According to RPBE on rescaled r2SCAN geometries, cleavage through a sheet of Ru on Cu sites in the (111) plane of Cu (copper) (space group Fm-3m) (Γ_Ru = 18.09 nm⁻² (1 per primitive 2D cell), cell charge q = 0, cleaved between atomic planes spaced by 2.06 Å) (remark: not checked against measurements; may be of another magnetic state) has a relaxed work of separation (both faces together) of 2.92 J/m².